Relaxed structures from a DFT study of Mg on Ga's site at the Ga core of the 30° Shockley partial in GaP (F-43m)

They can include metastable forms and reference structures, such as a clean host or a free molecule. Learned potentials proposed many of the starting structures, and made any amorphous part.

The defect in the dipole's cell (Ga287MgP288, charge -1), relaxed in r2SCAN:
576
Lattice="20.6184 -18.908 0.9328 19.5518 18.908 -0.8187 0 0 15.4207" pbc="T T T"
P 12.013 9.033 -0.336
Ga 27.624 9.839 -0.275
P 16.534 5.891 -0.171
Ga 25.438 6.685 -0.181
P 18.739 9.033 -0.156
P 25.412 9.037 -0.194
Ga 14.255 9.813 -0.224
P 14.28 12.183 -0.206
P 21.073 2.742 -0.055
Ga 16.597 3.532 -0.105
Ga 23.282 3.533 -0.071
P 23.225 5.89 -0.134
Ga 18.763 6.673 -0.137
Ga 20.967 9.818 -0.147
P 20.97 12.177 -0.119
Ga 16.523 12.963 -0.133
Ga 23.194 12.966 -0.14
P 16.58 15.325 -0.06
P 23.215 15.322 -0.069
Ga 14.627 0.385 0.042
Ga 18.822 16.129 -0.027
P 12.473 -0.45 0.118
Ga 21.195 0.384 0.053
Ga 12.494 -2.815 0.26
Ga 25.802 -2.766 0.256
P 28.158 -6.689 0.404
Ga 10.323 -6.057 0.432
P 10.347 -3.749 0.442
P 30.405 -3.474 0.415
Ga 30.397 -5.861 0.497
P 8.073 -6.733 0.573
Ga 5.876 -2.782 0.707
Ga 32.675 -2.707 0.794
P 5.925 -0.417 0.907
Ga 3.772 0.408 0.945
P 39.602 -0.409 1.045
P 32.812 -0.335 1.102
Ga 37.418 0.404 1.091
P 4.063 2.762 1.168
Ga 6.347 3.506 1.268
P 6.39 5.88 1.344
Ga 33.161 3.609 1.416
P 33.2 5.955 1.464
Ga 8.643 6.642 1.514
P 10.99 2.681 1.636
P 30.938 2.909 1.606
Ga 28.74 6.768 1.637
P 28.74 9.099 1.643
Ga 10.891 9.843 1.567
P 9.224 -0.619 1.65
Ga 13.215 3.514 1.739
P 13.163 5.882 1.664
P 26.552 5.91 1.743
Ga 15.398 6.669 1.742
P 15.385 9.033 1.715
Ga 24.303 9.823 1.743
P 17.734 2.747 1.846
Ga 26.602 3.551 1.801
P 19.889 5.891 1.799
Ga 22.109 6.676 1.794
P 22.082 9.033 1.778
Ga 17.62 9.816 1.769
P 17.634 12.178 1.795
P 24.3 12.175 1.769
Ga 19.866 12.967 1.818
P 28.852 -0.397 1.94
P 24.398 2.748 1.867
Ga 19.951 3.532 1.862
P 19.908 15.327 1.89
Ga 22.136 16.131 1.882
P 15.702 -0.405 2
P 22.295 -0.409 2.009
Ga 11.324 0.349 1.99
Ga 17.893 0.391 1.983
Ga 24.488 0.39 1.998
P 18.006 -16.138 2.103
Ga 20.235 -15.343 2.085
P 20.228 -3.548 2.116
Ga 15.792 -2.763 2.118
Ga 22.447 -2.767 2.127
P 20.296 -12.982 2.162
Ga 15.865 -12.176 2.21
Ga 22.532 -12.201 2.183
P 15.868 -9.823 2.238
P 22.548 -9.838 2.209
Ga 18.089 -9.043 2.2
P 18.065 -6.686 2.185
P 24.773 -6.7 2.234
Ga 13.626 -5.925 2.242
Ga 20.286 -5.906 2.177
P 13.597 -3.573 2.192
P 26.961 -3.547 2.22
Ga 30.903 0.646 2.234
Ga 24.787 -9.066 2.263
Ga 27.007 -5.912 2.304
Ga 9.215 -2.906 2.32
Ga 29.189 -2.722 2.266
P 29.278 -9.879 2.403
Ga 11.43 -9.088 2.351
P 11.43 -6.76 2.357
P 31.528 -6.679 2.453
Ga 6.967 -5.942 2.521
Ga 33.777 -5.916 2.638
P 6.98 -3.598 2.584
P 33.826 -3.544 2.705
Ga 36.095 -2.779 2.804
P 2.681 -0.409 2.846
Ga 7.237 0.32 2.793
Ga 0.508 0.404 2.891
P 36.304 -0.414 2.989
Ga 34.117 0.386 3.039
P 7.518 2.674 3.181
P 34.243 2.764 3.3
Ga 32.098 6.735 3.415
Ga 9.797 3.422 3.507
P 9.778 5.822 3.466
P 29.858 6.031 3.548
P 12.015 9.035 3.518
Ga 29.878 3.712 3.557
Ga 12.012 6.652 3.567
Ga 14.256 9.82 3.629
Ga 27.627 9.858 3.587
P 14.277 12.191 3.643
P 14.37 2.74 3.704
P 27.725 2.764 3.723
P 16.535 5.891 3.685
P 23.227 5.895 3.725
Ga 18.763 6.674 3.719
Ga 25.44 6.693 3.674
P 18.742 9.034 3.7
P 25.416 9.046 3.663
Ga 20.969 9.821 3.708
P 20.977 12.18 3.735
Ga 16.52 12.967 3.723
Ga 23.203 12.975 3.711
P 21.075 2.745 3.806
Ga 16.592 3.53 3.752
Ga 23.284 3.537 3.786
P 16.572 15.331 3.798
P 23.24 15.33 3.776
Ga 18.816 16.13 3.831
P 18.997 -0.4 3.933
P 25.605 -0.406 3.945
Ga 14.547 0.383 3.893
Ga 21.197 0.388 3.928
Ga 27.795 0.384 3.887
P 21.331 -16.139 4.003
Ga 16.906 -15.34 4.046
Ga 23.581 -15.349 4.033
Ga 19.109 -2.758 4.035
P 12.363 -0.423 3.961
P 16.962 -12.978 4.122
P 23.644 -12.985 4.111
Ga 19.189 -12.193 4.097
P 19.2 -9.831 4.126
Ga 21.429 -9.051 4.132
P 21.41 -6.69 4.114
Ga 16.951 -5.901 4.114
Ga 23.641 -5.914 4.145
P 23.584 -3.553 4.077
P 16.9 -3.545 4.057
Ga 12.458 -2.781 4.1
Ga 25.81 -2.761 4.115
Ga 25.896 -12.227 4.195
P 25.918 -9.851 4.203
Ga 14.759 -9.04 4.177
P 14.738 -6.69 4.169
P 12.546 -9.835 4.264
Ga 28.161 -9.063 4.305
P 28.168 -6.679 4.255
Ga 10.302 -5.956 4.271
Ga 30.407 -5.848 4.344
P 10.284 -3.624 4.262
P 30.433 -3.453 4.255
P 8.074 -6.711 4.431
Ga 5.911 -2.758 4.551
Ga 32.726 -2.745 4.641
P 6.028 -0.405 4.709
Ga 31.008 0.631 4.733
Ga 3.85 0.388 4.755
P 39.571 -0.408 4.915
P 33.062 -0.413 4.997
Ga 37.383 0.402 4.956
P 4.082 2.751 5.012
Ga 6.373 3.47 5.111
P 6.401 5.86 5.188
Ga 33.191 3.628 5.253
P 33.213 5.968 5.321
P 30.997 2.878 5.429
Ga 8.649 6.637 5.361
Ga 10.892 9.845 5.42
P 9.075 -0.556 5.495
P 10.983 2.677 5.5
P 13.162 5.882 5.52
Ga 28.752 6.756 5.497
P 28.744 9.094 5.501
Ga 13.199 3.511 5.597
Ga 26.606 3.556 5.635
P 26.558 5.914 5.596
Ga 15.395 6.67 5.595
Ga 22.107 6.679 5.65
P 15.386 9.036 5.568
P 22.081 9.035 5.634
Ga 17.62 9.819 5.623
Ga 24.301 9.827 5.599
P 17.637 12.181 5.648
P 24.3 12.179 5.624
P 17.728 2.748 5.703
P 24.405 2.75 5.722
Ga 19.945 3.533 5.719
P 19.886 5.891 5.656
Ga 19.871 12.971 5.67
P 19.92 15.331 5.74
Ga 22.154 16.136 5.725
P 15.661 -0.399 5.846
P 29.083 -0.339 5.787
Ga 17.86 0.391 5.836
Ga 20.232 -15.342 5.94
P 22.318 -0.403 5.876
Ga 11.16 0.317 5.864
Ga 24.522 0.392 5.862
P 18 -16.139 5.957
P 20.296 -12.98 6.017
Ga 22.533 -12.196 6.038
P 18.067 -6.68 6.046
Ga 20.29 -5.901 6.036
P 13.566 -3.55 6.039
P 20.233 -3.542 5.977
Ga 15.766 -2.755 5.971
Ga 22.455 -2.762 5.987
Ga 15.877 -12.167 6.065
P 15.872 -9.815 6.097
P 22.553 -9.832 6.063
Ga 24.793 -9.057 6.115
Ga 18.093 -9.036 6.058
P 24.787 -6.688 6.086
Ga 13.61 -5.902 6.094
P 26.996 -3.525 6.069
Ga 29.23 -2.688 6.106
Ga 11.42 -9.054 6.197
P 11.406 -6.715 6.195
Ga 27.025 -5.897 6.156
Ga 9.171 -2.758 6.193
P 29.281 -9.881 6.254
P 31.529 -6.676 6.306
Ga 6.963 -5.925 6.378
P 6.975 -3.59 6.444
Ga 33.782 -5.929 6.502
P 33.835 -3.561 6.575
Ga 36.099 -2.777 6.672
P 2.725 -0.404 6.671
Ga 7.305 0.313 6.717
Ga 0.541 0.402 6.73
P 36.306 -0.411 6.887
Ga 34.133 0.436 6.921
P 7.507 2.688 7.058
P 34.257 2.792 7.156
P 9.778 5.831 7.322
Ga 32.099 6.749 7.266
Ga 9.78 3.433 7.354
Ga 29.888 3.629 7.37
P 29.881 5.973 7.395
Ga 12.011 6.656 7.42
P 12.016 9.039 7.373
Ga 27.626 9.861 7.439
P 16.531 5.894 7.54
Ga 25.44 6.691 7.528
P 25.416 9.045 7.517
Ga 14.259 9.815 7.485
P 14.285 12.183 7.502
P 14.361 2.741 7.559
P 27.721 2.783 7.576
Ga 16.582 3.532 7.607
Ga 23.284 3.537 7.639
P 23.226 5.895 7.579
Ga 18.759 6.676 7.574
P 18.74 9.036 7.555
Ga 20.967 9.824 7.564
P 20.976 12.183 7.591
Ga 16.527 12.967 7.578
Ga 23.201 12.979 7.565
P 23.238 15.334 7.634
Ga 14.514 0.382 7.75
Ga 27.905 0.435 7.689
P 21.072 2.745 7.659
P 16.588 15.331 7.656
Ga 18.835 16.13 7.686
P 12.331 -0.411 7.816
P 18.974 -0.397 7.786
P 25.701 -0.396 7.785
Ga 21.185 0.387 7.78
P 21.339 -16.139 7.852
Ga 23.591 -15.353 7.873
Ga 16.926 -15.332 7.906
P 16.881 -3.537 7.911
P 23.608 -3.543 7.929
Ga 19.096 -2.755 7.888
P 16.971 -12.972 7.978
P 23.649 -12.988 7.96
Ga 19.197 -12.189 7.953
Ga 25.902 -12.23 8.034
P 19.208 -9.828 7.98
Ga 14.751 -9.03 8.031
Ga 21.437 -9.046 7.987
P 14.722 -6.678 8.023
P 21.422 -6.685 7.968
Ga 16.94 -5.894 7.969
Ga 23.653 -5.906 7.998
Ga 12.432 -2.762 7.961
Ga 25.841 -2.756 7.966
P 25.92 -9.852 8.051
P 12.531 -9.812 8.117
P 28.168 -6.681 8.11
Ga 10.289 -5.923 8.126
P 10.255 -3.595 8.114
P 30.422 -3.465 8.113
Ga 28.162 -9.067 8.157
Ga 30.407 -5.862 8.202
P 8.071 -6.709 8.282
Ga 5.908 -2.757 8.405
Ga 32.697 -2.775 8.493
P 6.018 -0.399 8.581
Ga 3.845 0.395 8.61
P 32.969 -0.404 8.807
P 39.627 -0.409 8.771
Ga 37.44 0.405 8.813
P 4.075 2.758 8.866
Ga 6.356 3.507 8.953
P 6.394 5.883 9.043
Ga 33.221 3.635 9.118
P 33.212 5.973 9.171
Ga 8.647 6.642 9.214
Ga 30.993 0.639 9.28
P 30.992 2.923 9.327
Ga 28.762 6.742 9.337
P 28.745 9.086 9.345
Ga 10.892 9.844 9.277
P 10.975 2.687 9.353
P 13.16 5.885 9.376
P 26.562 5.913 9.449
P 15.385 9.037 9.428
P 9.076 -0.54 9.503
Ga 13.192 3.514 9.45
Ga 26.605 3.557 9.508
P 19.882 5.889 9.51
Ga 15.393 6.671 9.453
Ga 22.103 6.677 9.504
P 22.079 9.034 9.488
Ga 17.62 9.819 9.48
Ga 24.299 9.825 9.452
P 17.638 12.183 9.507
P 24.296 12.176 9.478
Ga 19.872 12.973 9.527
P 17.719 2.746 9.556
P 24.408 2.748 9.57
Ga 19.939 3.53 9.571
P 19.925 15.334 9.603
Ga 22.162 16.137 9.587
P 15.617 -0.396 9.717
P 22.341 -0.403 9.706
P 28.995 -0.385 9.718
Ga 11.16 0.336 9.734
Ga 17.83 0.388 9.694
Ga 24.553 0.39 9.693
P 18.014 -16.135 9.816
Ga 20.245 -15.343 9.794
P 20.237 -3.542 9.821
Ga 15.749 -2.751 9.83
Ga 22.459 -2.762 9.833
P 20.304 -12.981 9.871
Ga 15.88 -12.166 9.92
Ga 22.54 -12.199 9.89
P 15.873 -9.815 9.944
P 22.557 -9.834 9.917
Ga 18.095 -9.037 9.909
P 18.07 -6.681 9.892
P 24.787 -6.691 9.941
Ga 20.292 -5.901 9.885
P 13.543 -3.54 9.901
P 26.997 -3.532 9.933
Ga 24.795 -9.06 9.966
Ga 13.597 -5.893 9.954
Ga 27.025 -5.904 10.015
Ga 29.247 -2.75 10.003
P 29.28 -9.878 10.111
Ga 11.409 -9.028 10.058
P 11.382 -6.677 10.066
Ga 9.159 -2.758 10.062
P 31.527 -6.678 10.167
Ga 6.959 -5.935 10.229
P 6.972 -3.601 10.295
Ga 33.782 -5.933 10.352
P 33.832 -3.567 10.421
Ga 36.093 -2.776 10.517
Ga 7.253 0.368 10.541
P 2.761 -0.402 10.553
Ga 0.563 0.399 10.608
P 36.296 -0.406 10.698
Ga 34.125 0.442 10.783
P 7.48 2.721 10.905
P 34.251 2.801 11.029
Ga 32.099 6.739 11.121
Ga 9.763 3.434 11.198
P 9.773 5.831 11.181
P 29.872 5.987 11.248
P 12.014 9.036 11.231
Ga 29.865 3.651 11.31
Ga 12.008 6.652 11.277
Ga 14.254 9.82 11.343
Ga 27.631 9.851 11.289
P 14.349 2.734 11.416
P 27.708 2.773 11.442
P 16.527 5.886 11.396
P 23.228 5.894 11.43
Ga 18.756 6.671 11.43
Ga 25.441 6.692 11.381
P 18.739 9.032 11.41
P 25.416 9.046 11.369
Ga 20.967 9.821 11.419
P 14.275 12.191 11.364
P 20.978 12.181 11.447
Ga 16.519 12.969 11.433
Ga 23.205 12.975 11.422
P 21.073 2.744 11.506
Ga 16.578 3.524 11.465
Ga 23.283 3.536 11.489
P 16.572 15.334 11.51
P 23.247 15.334 11.496
Ga 18.819 16.131 11.54
P 18.994 -0.402 11.614
P 25.666 -0.402 11.643
Ga 14.47 0.378 11.642
Ga 21.199 0.386 11.609
P 21.341 -16.141 11.713
Ga 23.589 -15.353 11.73
Ga 19.104 -2.758 11.733
P 12.25 -0.415 11.736
Ga 27.865 0.424 11.654
Ga 16.922 -15.331 11.762
P 16.971 -12.971 11.833
P 23.647 -12.989 11.819
Ga 19.197 -12.189 11.806
P 19.206 -9.829 11.833
Ga 21.435 -9.05 11.839
P 21.416 -6.689 11.82
Ga 16.947 -5.9 11.816
P 23.596 -3.55 11.781
P 16.893 -3.545 11.751
Ga 12.425 -2.763 11.838
Ga 25.825 -2.763 11.826
Ga 25.895 -12.218 11.89
P 25.916 -9.847 11.909
Ga 14.757 -9.038 11.88
P 14.731 -6.687 11.863
Ga 23.647 -5.914 11.852
P 12.539 -9.827 11.951
Ga 28.16 -9.066 12.013
P 28.166 -6.685 11.97
Ga 10.267 -5.889 12.016
P 10.218 -3.527 12.03
P 30.434 -3.466 12
P 8.064 -6.714 12.138
Ga 30.405 -5.857 12.064
Ga 5.928 -2.785 12.263
Ga 32.739 -2.748 12.353
P 6.107 -0.421 12.448
Ga 3.903 0.394 12.494
P 33.015 -0.423 12.624
P 39.581 -0.406 12.618
Ga 37.381 0.401 12.666
P 4.082 2.761 12.726
Ga 6.346 3.533 12.81
P 6.39 5.899 12.901
Ga 33.177 3.661 12.992
P 33.222 5.994 13.03
Ga 8.645 6.648 13.072
Ga 10.891 9.844 13.133
P 10.938 2.662 13.22
P 30.984 2.953 13.199
P 13.148 5.866 13.234
Ga 28.755 6.742 13.197
P 28.744 9.082 13.198
Ga 13.185 3.491 13.31
P 26.554 5.913 13.303
Ga 15.387 6.66 13.308
P 15.38 9.028 13.281
P 22.079 9.03 13.343
Ga 17.616 9.814 13.333
Ga 24.299 9.817 13.308
P 24.291 12.168 13.339
P 17.731 2.745 13.407
P 24.393 2.746 13.424
Ga 19.949 3.53 13.423
Ga 26.589 3.558 13.371
P 19.886 5.888 13.363
Ga 22.107 6.674 13.357
P 17.634 12.178 13.358
Ga 19.868 12.968 13.38
Ga 22.149 16.135 13.439
P 15.686 -0.408 13.535
Ga 17.881 0.388 13.527
Ga 24.507 0.386 13.541
P 19.916 15.33 13.452
Ga 20.236 -15.347 13.65
P 22.308 -0.409 13.555
P 28.899 -0.427 13.611
P 18.002 -16.141 13.673
P 20.295 -12.985 13.727
Ga 22.531 -12.204 13.746
P 18.07 -6.68 13.746
Ga 20.291 -5.903 13.739
P 13.58 -3.569 13.736
P 20.232 -3.546 13.674
Ga 15.779 -2.765 13.675
Ga 22.451 -2.766 13.686
Ga 11.171 0.341 13.73
Mg 31.09 0.582 13.719
Ga 15.884 -12.156 13.775
P 15.877 -9.809 13.799
P 22.546 -9.842 13.773
Ga 24.784 -9.072 13.826
Ga 18.097 -9.035 13.763
P 24.768 -6.708 13.798
Ga 13.618 -5.921 13.799
P 26.956 -3.571 13.789
Ga 29.178 -2.747 13.849
Ga 11.423 -9.075 13.893
P 11.413 -6.737 13.884
Ga 27.001 -5.928 13.871
P 29.278 -9.875 13.968
P 31.525 -6.68 14.024
Ga 6.957 -5.96 14.092
Ga 9.167 -2.888 14.071
Ga 33.774 -5.92 14.221
P 6.952 -3.62 14.177
P 33.817 -3.553 14.304
Ga 36.082 -2.782 14.381
P 2.733 -0.403 14.385
Ga 0.54 0.401 14.436
Ga 7.071 0.386 14.464
P 36.279 -0.415 14.593
Ga 34.096 0.407 14.617
P 9.163 -0.606 14.787
P 7.46 2.724 14.757
P 34.241 2.781 14.873
P 9.766 5.832 15.038
Ga 32.091 6.738 14.979
Ga 9.76 3.44 15.073
Ga 29.858 3.684 15.116
P 29.855 6.014 15.124
Ga 12.007 6.65 15.134
P 14.376 2.734 15.267
P 27.698 2.77 15.288
Ga 27.744 0.4 15.436
P 18.992 -0.402 15.479
P 25.571 -0.412 15.505
P 21.336 -16.141 15.567
Ga 23.584 -15.352 15.59
Ga 16.908 -15.337 15.618
P 23.578 -3.558 15.639
P 16.899 -3.547 15.611
Ga 19.108 -2.759 15.592
P 16.964 -12.976 15.689
P 23.644 -12.989 15.674
Ga 19.19 -12.194 15.663
P 19.2 -9.833 15.69
Ga 21.429 -9.054 15.697
Ga 14.756 -9.043 15.738
P 14.736 -6.693 15.724
P 21.408 -6.694 15.678
Ga 16.95 -5.903 15.674
Ga 23.637 -5.919 15.71
Ga 25.893 -12.224 15.757
P 25.913 -9.852 15.769
P 12.538 -9.829 15.815
Ga 28.156 -9.069 15.872
